Computed values

r²SCAN run on SiC in P63mc, Al on Si's site at the Si core of the Frank partial of vacancy type, 4H polytype, Burgers vector 1/4[0001], line along ⟨11-20⟩, fault plane (0001), lowest core structure found, one defect per 12.3 Å of line finished: distance from Al to its nearest atom (at the core, charge 0) = 1.96 Å, Löwdin charge of Al (at the core, charge 0) = 0.85 e, distance of its best site from the core's centre (charge 0) = 2.4 Å, excess Voronoi volume of its best site in the clean core (charge 0) = 13.7 %